hydroxylated m-HfO₂(1̄11) slab with 2.3 singly coordinated and 2.3 bridge-bonded OH groups per nm² of surface, W atom (in C12H30N4W; bonded to 4 N, and to 2 O of the surface) of reacted W(NtBu)2(NMe2)2 (turned into C12H31N4OW (with OH from the slab, on Hf and O)), coverage 0.57 per nm² | r2SCAN on r2SCAN+rVV10 geometries (remark: other products may be lower) | Bader charge of W (ground state): 2.57 e | Bader charge of W (with the core hole, counting its charge): 2.29 e | adsorbate's gain of Bader electrons with the core hole (which overstates the charge transfer): 0.30
C on N's site with added H near the interface of pseudomorphic Al0.25Ga0.75N on GaN(0001), 4.2 Å into the GaN from interface 1, the Ga face, (0001), of GaN against Al0.25Ga0.75N | TASK (remark: one site in one model; shallow levels aren't counted) | stable charge across the gap of GaN: 0.00 e
initially bare Nb(110), after adsorbing 6.5 F per nm², reaction HF(g) → F(surface) + 1/2 H2(g), 0.92 nm² cell | rev-vdW-DF2//r2SCAN+rVV10 (remark: r2SCAN+rVV10 missed its lab check) | mean reaction energy (from zero up to this coverage): -2.08 eV
vacuum-separated ZrO₂ (111) slab containing 6 cation planes and constructed from the non-centrosymmetric orthorhombic structure (space group Pca2_1), polar axis c, with 1 × (OH⁻ added on the positive face and H⁺ added on the negative face), doped with 2 N for O and 1 O vacancy per 46 Å² cell, dopants in the outermost cation layer at the polarization's negative face | LDA on r2SCAN+rVV10 geometries (remark: the same calculation in r2SCAN+rVV10 missed its lab check; includes a lasting rearrangement of the host; the doped film is only metastable with the dopants in the middle) | segregation energy from the film's middle (negative if favorable): -0.508 eV per N
amorphous Ga-Zn oxide (Ga:Zn = 2:1), O atom (neighbours Ga at 1.93 Å (which has 4 O), Ga at 2.01 Å (4 O), Zn at 2.10 Å (4 O), Zn at 2.12 Å (4 O); 2.54 Å from the defect) at an O vacancy (charge +2; the missing O was bonded to 2 Ga and 1 Zn; nearest metals Ga at 2.0 Å, Ga at 2.4 Å, Zn at 2.9 Å, Ga at 3.0 Å and Zn at 3.7 Å), 1 eV broadening, energy scale calibrated to ZnO's measured peak | r2SCAN with a full core hole (remark: such values missed their lab check; a learned potential made the glass; includes a lasting rearrangement of the glass) | onset of the O K-edge absorption (where the cross-section reaches 0.25 Mb): 532.76 eV | centroid of the O K-edge absorption (over 528 to 548 eV): 538.36 eV | peak energy of the O K-edge absorption (1st of 3 peaks): 533.9 eV | peak energy of the O K-edge absorption (2nd of 3 peaks): 537.1 eV | peak energy of the O K-edge absorption (3rd of 3 peaks): 543.5 eV
Ca adatom on a free-standing 1H-MoTe₂ monolayer with a V_Te2 column vacancy (top and bottom Te of the same column missing), where it lands | r2SCAN+rVV10 | Bader charge of Ca: 1.43 e | Hirshfeld moment of Ca: 0.00 μB | net spin moment: 0.0 μB | shortest Ca-Mo distance: 3.10 Å | shortest Ca-Te distance: 3.30 Å
amorphous As2Se3, one HF molecule, at one cell's lowest site, centred 3.04 Å from the nearest atom of the undisturbed glass, closest contact H to Se 2.23 Å | rev-vdW-DF2 on r2SCAN+rVV10 geometries (remark: not checked against measurements; a learned potential made the glass) | solution energy (from the free gas, negative if bound): -0.51 eV
free-standing graphene with a Stone-Wales defect and one N atom | RPBE-D3(0) on r2SCAN+rVV10 geometries (remark: r2SCAN+rVV10 missed the one such barrier measured; bonds of the sheet break open; a trap on the path costs more to leave; only between two bound sites, not for getting free; leaving the opening costs more; partly strain, at r2SCAN+rVV10's lattice constant) | barrier to pass through the sheet from where it lands: 1.47 eV
OsSi in Pm-3m, free-standing 0.73 nm thick (100) film, 5 atomic layers, both faces Si-terminated, 300 K, current along [010] | r²SCAN (remark: not checked against measurements; a lower magnetic state may have been missed; magnetic here, unlike the bulk, perhaps spuriously; functionals differ widely on its moments; another spin state competes) | ballistic conductance per width: 4.97 G₀/nm | ballistic conductance per cross-sectional area: 0.524 ×10¹⁵ S/m² | ratio to the bulk's ballistic conductance per area: 1.21 | ratio to the bulk's conductivity (at the same constant relaxation time): 0.429 | share of the ballistic conductance in the majority spin channel: 34 %
fcc gold, Zn-vacancy complex (Zn(Au)–V(Au)), in the lowest form on its migration path | PBEsol (remark: a rival form or path lies close; this method missed its lab check) | lowest principal value of the elastic dipole (positive if it expands the crystal): -10.8 eV | middle principal value of the elastic dipole (positive if it expands the crystal): -10.6 eV | highest principal value of the elastic dipole (positive if it expands the crystal): -10.6 eV
(0001) surface of β-Si₃N₄ terminated by NH₂ (6.0 nm⁻²) and NH (6.0 nm⁻²), etch step (*N)2(*NH)SiCl + HF(g) + H2O(g) → (*N)2SiClF···*NH2 + H2O(g) (HF adding across the Si-N back bond (to *NH), with H2O as the proton's relay), 1.50 nm² cell | rev-vdW-DF2//r2SCAN+rVV10 (remark: not checked against measurements) | co-adsorption energy of both molecules before reaction (negative if bound): -1.33 eV | reaction energy (from the separated reactants to the separated products, at the best site found): 0.17 eV | reaction energy (from the separated reactants to the adsorbed products, before desorption): 0.09 eV
reaction [Sn(H₂O)₅]²⁺ + NH₃ ⇌ [Sn(NH₃)(H₂O)₄]²⁺ + H₂O in aqueous solution | ωB97M-V/SMD//B3LYP-D4 with 12 explicit outer waters (remark: this method missed its lab check; the method's mean absolute error on like measurements is 2.5 log units) | log10 of the binding constant at 25 °C: 2.5 | standard Gibbs energy of reaction at 25 °C: -14.6 kJ/mol
adsorbate-free Pt (111) facet, surface Pt atom (bonded to 9 Pt, and to C of the adsorbate; 0.2 Å above the adsorbate-free surface's top heavy atom; one of 2 alike) beside reacted InMe3 (split into CH3In (on Pt) and 2 × CH3 (on Pt)), coverage 0.94 per nm² | r2SCAN on r2SCAN+rVV10 geometries (remark: other products may be lower) | Bader charge of Pt (ground state): 0.07 e | Bader charge of Pt (with the core hole, counting its charge): 0.09 e
Al(CH₃CH(CH₂)CH₃)Cl₂* on Al-terminated NiAl(100) | detailed balance with unit sticking on r2SCAN+rVV10//rev-vdW-DF2 (remark: the same calculation in rev-vdW-DF2 missed its lab check on binding energies) | log10 of the desorption rate constant in s⁻¹ (200 °C): -11.9 | log10 of the desorption rate constant in s⁻¹ (300 °C): -6.7 | log10 of the desorption rate constant in s⁻¹ (400 °C): -3.1
gas-phase formation of Al(C₂H₅)₂(PH₂) and C₂H₆ from Al(C₂H₅)₃ and PH₃ by protonolysis | ωB97M-V//ωB97X-D3(BJ) (remark: this method missed its lab check on activation energies) | activation enthalpy at 298 K (from separated reactants, singlet path): 79.5 kJ/mol
monoclinic YAl₃N₄ in Cm, Li dopant on an Y site (Li(Y)), an ordered alloy | r²SCAN | distance from the Li atom to its nearest neighbour, N (charge +2): 1.87 Å | displacement of the Li atom from the lattice site (charge +2): 0.51 Å | distance from the Li atom to its nearest neighbour, N (charge +1): 1.90 Å | displacement of the Li atom from the lattice site (charge +1): 0.47 Å | distance from the Li atom to its nearest neighbour, N (charge 0): 1.93 Å | displacement of the Li atom from the lattice site (charge 0): 0.40 Å
SiH₃SiHSiH₂ adsorbed on the Co/Si-terminated CoSi₂(110) surface | rev-vdW-DF2 (remark: some starts fell apart, so it may be short-lived) | shortest bond from adsorbate Si to surface Si: 2.34 Å | shortest bond from adsorbate Si to surface Co: 2.37 Å | shortest bond from adsorbate H to surface Co: 1.61 Å | longest Si-H bond length within the adsorbate: 1.71 Å | longest Si-Si bond length within the adsorbate: 2.38 Å
reaction Al(MeCp)(CH3)* → Al(MeCp)* + CH3* on Al-terminated D023-ZrAl3(110) | RPBE//rev-vdW-DF2 | activation barrier from the adsorbed reactant: 0.14 eV
surface reaction SiBr₂(CH₃)₂_ads → SiBr₂CH₃_ads + CH₃_ads over W(110) | optB88-vdW//rev-vdW-DF2 (remark: the same calculation in rev-vdW-DF2 missed its lab check; the path may rise further; only an estimate, as no saddle converged; further bonds break past the saddle) | activation barrier from the adsorbed reactant: 0.54 eV | energy of the transition state relative to the gas-phase reactant: -0.41 eV
HfZrO4 in Pc, Ta on Hf's site next to interstitial H, net spin 1 μB at charge +1 and 0 μB at charge 0, in a metastable form at charge +1 | HISS (remark: one charge is never the lowest (negative U); a lower electronic state was found; one vibration describes it poorly; such values missed their lab check) | Huang Rhys factor (charge +1, from the geometry of charge 0): 36 | effective phonon energy (charge +1, along the +1/0 configuration coordinate): 77 meV | Huang Rhys factor (charge 0, from the geometry of charge +1): 47 | effective phonon energy (charge 0, along the +1/0 configuration coordinate): 67 meV
zinc-blende gallium arsenide, vacancy-H pair (V(Ga)–Hᵢ), charge -2, C3v symmetry | PBEsol at r2SCAN's lattice | bond length H-As (at the defect, 64-site cell, one k-point): 1.541 Å
lone Zn atom adsorbed on Cl-covered Si(100)-2×1 (two Cl per dimer, one on each Si atom) | PBEsol (remark: the same calculation in r2SCAN+rVV10 missed its lab check on metal adatoms) | adsorption energy from the free atom (negative if bound): -0.529 eV
gas-phase protolysis Al(CH₃CH(CH₃)O)(CH₃)₂ + PH₃ → Al(CH₃)₂(PH₂) + CH₃CH(CH₃)OH | transition-state theory with Eckart tunneling on PW6B95-D3(BJ)//ωB97X-D3(BJ) (remark: the same calculation in ωB97M-V missed its lab check on rates) | log10 of the rate constant in cm³ molecule⁻¹ s⁻¹ (100 °C, high-pressure limit): -24.5 | log10 of the rate constant in cm³ molecule⁻¹ s⁻¹ (200 °C, high-pressure limit): -22.3 | log10 of the rate constant in cm³ molecule⁻¹ s⁻¹ (300 °C, high-pressure limit): -20.8 | log10 of the rate constant in cm³ molecule⁻¹ s⁻¹ (400 °C, high-pressure limit): -19.7
N vacancy near the interface of a SiO₂ layer on the polar faces of Al₀.₂₅Ga₀.₇₅N, 0.7 Å into the Al0.25Ga0.75N from interface 2, the N face, (000-1), of Al0.25Ga0.75N against SiO2, at a site bonded to 1 Al + 2 Ga + 1 Si | HISS (remark: one site in one model; the defect moves or rebonds away from this site; includes a wider rearrangement of the stack; its rebonding leaves an atom further out short of a bond; the same calculation in HSE06 missed its lab check) | effective correlation energy U (charge +2): -1.41 eV | effective correlation energy U (charge +1): 3.12 eV
a-InGaZnO (In:Ga:Zn = 1:2:1), O atom (bonded to 1 In and 2 Ga; 1.79 Å from the defect) at interstitial H (charge +1; as a hydroxyl; nearest metals Zn at 2.4 Å, Ga at 2.4 Å, In at 2.6 Å, In at 2.6 Å and In at 2.7 Å) | LAK on r2SCAN geometries (remark: such values missed their lab check; a learned potential made the glass) | quadrupole coupling C_Q of ¹⁷O: 4.61 MHz
amorphous In-Ga-Zn oxide (In:Ga:Zn = 1:4:1), Ga atom (bonded to 4 O; 3.45 Å from the defect) at an O vacancy holding one H (charge +1; as H on metal; the missing O was bonded to 1 In and 2 Ga; nearest metals Ga at 1.8 Å, Ga at 1.9 Å, In at 2.4 Å, Ga at 3.2 Å and Ga at 3.5 Å) | r²SCAN (remark: such values missed their lab check; a learned potential made the glass) | quadrupole coupling C_Q of ⁷¹Ga: -13.6 MHz | field-gradient asymmetry η: 0.44
decomposition SiIOCH(CH₃)₂* → CH₃CH(CH₃)O* + SiI* on Si/Ti-terminated C54-structured TiSi₂(131) (axes a < b < c) | harmonic transition-state theory on optB88-vdW//rev-vdW-DF2 (remark: the same calculation in rev-vdW-DF2 missed its lab check on barriers) | log10 of the forward rate constant in s⁻¹ (200 °C): 8.9 | log10 of the forward rate constant in s⁻¹ (300 °C): 9.6 | log10 of the forward rate constant in s⁻¹ (400 °C): 10.1 | log10 of the backward rate constant in s⁻¹ (300 °C, per site at unit coverages): 6.2
Ru2Al3 in I4/mmm, Ar migration by the interstitial mechanism | r²SCAN (remark: not checked against measurements; the small cell strains the interstitial, raising its energy; the small cell strains the saddle, raising its energy; a lower path may have been missed) | migration barrier for diffusion within the (001) plane (without zero-point energy): 0.73 eV | migration barrier for diffusion within the (001) plane (with zero-point energy): 0.73 eV
HfSiO4 in I41/amd, Cd on Si's site | r²SCAN | distance from the Cd atom to its nearest neighbour, O (charge +2): 2.03 Å | displacement of the Cd atom from the lattice site (charge +2): 1.66 Å | distance from the Cd atom to its nearest neighbour, O (charge +1): 2.00 Å | displacement of the Cd atom from the lattice site (charge +1): 1.36 Å | distance from the Cd atom to its nearest neighbour, O (charge -1): 1.93 Å | displacement of the Cd atom from the lattice site (charge -1): 0.51 Å
zircon (ZrSiO₄), Y-Y pair (Y(Zr)–Y(Zr)), charge -1, spin 1/2, about Cs symmetry, nucleus: Si with 4 O at 1.58 to 1.68 Å, 1.68 Å from the atom with the most spin | r2SCAN on HSE06 geometries | net spin on the atom (in its Voronoi cell): -0.013 electrons
gaseous WCl5(PMe3), name: pentachloro(trimethylphosphine)tungsten | G0W0@ωB97X-D3(BJ)//ωB97X-D3(BJ) (remark: not checked against measurements) | binding energy of occupied level 19 (counted from the highest, with levels of like energy grouped): 15.8 eV | binding energy of occupied level 20 (counted from the highest, with levels of like energy grouped): 16.4 eV | binding energy of occupied level 21 (counted from the highest, with levels of like energy grouped): 18.9 eV | binding energy of occupied level 22 (counted from the highest, with levels of like energy grouped): 23.4 eV | binding energy of occupied level 23 (counted from the highest, with levels of like energy grouped): 24.1 eV | binding energy of occupied level 24 (counted from the highest, with levels of like energy grouped): 24.9 eV
shorted metal-ferroelectric-metal structure of Pca2_1 ZrO₂(111) with Ru(0001) as top and bottom electrodes, 6 cation planes thick, hcp Ru strained to fit the film, abrupt single-domain model, polarization counted from cubic fluorite, with 1/2 H added for each outermost cation at its top interface, polarized away from the top interface | LDA on r2SCAN+rVV10 geometries (remark: not checked against measurements) | out-of-plane electric field in the film (negative if it opposes the polarization): 1.0 MV/cm